Rh2O3(II)-type Fe₂O₃, P substituting for O (P_O) (site 1 of 2), 1 in 24 by r²SCAN → computed HOMO-LUMO energy gap ΔEHL 0.000 eV
AuOCl (space group R3̄), H substituting for O (H_O), 1 in 12 by r2SCAN+D3(BJ) → computed HOMO-LUMO energy gap ΔEHL 0.460 eV
InSiTe3 (space group P-31m), Ga substituting for Te, 1 in 18 by r2SCAN+rVV10 → computed HOMO-LUMO energy gap ΔEHL 0.000 eV
VZnLa₂O₆ (space group R3̄) by M05-2X → computed HOMO-LUMO energy gap ΔEHL 7.470 eV, largest single-site spin moment (m_max) 0.932 μB
Hf₂PbSrO₆ (space group Amm2), In substituting for Pb (In_Pb), 1 in 4 by Hartree-Fock → computed HOMO-LUMO energy gap ΔEHL 8.799 eV
ordered GeSb₂Se₀.₅Te₃.₅ (space group Pm) by optB86b-vdW → computed HOMO-LUMO energy gap ΔEHL 0.144 eV
ordered In₀.₇₅Al₀.₂₅As₀.₅Sb₀.₅ (space group R3m), Ga substituting for In (Ga_In) (next to 1 As and 3 Sb), 1 in 12 by HSE06 → computed HOMO-LUMO energy gap ΔEHL 0.100 eV
Ga₃In₄Sb₇ (space group Cm), Zn substituting for In (Zn_In) (site 1 of 4), 1 in 12 by N12 → computed HOMO-LUMO energy gap ΔEHL 0.000 eV
WSTe (space group P6̄m2), neutral H interstitial (Hᵢ), 24-atom cell by HSE06+D3(BJ) → computed HOMO-LUMO energy gap ΔEHL 0.000 eV
MgHgS2 (space group P1), Ag substituting for Mg (site 1 of 2), 1 in 8 by HSE06 → computed HOMO-LUMO energy gap ΔEHL 0.000 eV
AsOF (space group P21), neutral H interstitial, 36-atom cell by HSE06+D3(BJ) → computed HOMO-LUMO energy gap ΔEHL 2.515 eV, total magnetic moment per cell 1 μB, largest single-site spin moment (m_max) 0.228 μB
melilite-type CuBa₂Ge₂O₇ by HSE06 → computed HOMO-LUMO energy gap ΔEHL 3.644 eV, largest single-site spin moment (m_max) 0.778 μB
MoOCl₄ (space group I4), P substituting for O (P_O), 1 in 4 by rVV10 (remark: doubtful: the cell's symmetry or starting geometry may have kept it from a lower structure) → computed HOMO-LUMO energy gap ΔEHL 0.000 eV
PbAgCsF₆ (space group P312) by DD-r2SCANH → computed HOMO-LUMO energy gap ΔEHL 6.228 eV
Al₃CuNb₂ (space group R3̄m) by optB88-vdW → computed HOMO-LUMO energy gap ΔEHL 0.000 eV
ordered Sn₀.₁₂₅Ge₀.₇₅Si₀.₁₂₅ (space group I4̄), As substituting for Ge (As_Ge) (site 2 of 3), 1 in 24 by GGA-PBEsol → computed HOMO-LUMO energy gap ΔEHL 0.000 eV
RbBrCl₂ (space group P6₃/mmc), Te substituting for Br (Te_Br), 1 in 8 by DD-RSH-CAM → computed HOMO-LUMO energy gap ΔEHL 3.490 eV, total magnetic moment per cell 1 μB, largest single-site spin moment (m_max) 0.648 μB
SnPb₃Se₂Te₂ (space group P4mm), neutral vacant Te site (Va_Te) (next to 6 Pb), 32-atom cell by r2SCAN+rVV10 → computed HOMO-LUMO energy gap ΔEHL 0.000 eV
ordered In₀.₈Ga₀.₂As₀.₆Sb₀.₄ (space group Cm) by optPBE-vdW → computed HOMO-LUMO energy gap ΔEHL 0.000 eV
Zr₃GeO₈ (space group I4̄2m), Re substituting for Zr (Re_Zr) (4-fold site), 8.33% Re by DD-r2SCANH → computed HOMO-LUMO energy gap ΔEHL 2.464 eV, total magnetic moment per cell 1 μB
ReGe5N6O3 (space group P1), close pair by GGA-PBEsol → computed HOMO-LUMO energy gap ΔEHL 0.592 eV
In5GaSe6 (space group P3m1), Pb substituting for In (site 2 of 5), 1 in 20 by LDA (remark: doubtful: the moment doesn't fit the electron count, so bands are partly filled on this k-mesh) → computed HOMO-LUMO energy gap ΔEHL 0.000 eV
SnZnCdSe₄ (space group I4̄), neutral vacant Sn site (Va_Sn), 35-atom cell by DD-RSH-CAM → computed HOMO-LUMO energy gap ΔEHL 1.102 eV
TlSe-type In₀.₅Ga₀.₅Te, Ti substituting for Ga (Ti_Ga), 1 in 8 by r2SCAN+rVV10 → computed HOMO-LUMO energy gap ΔEHL 0.000 eV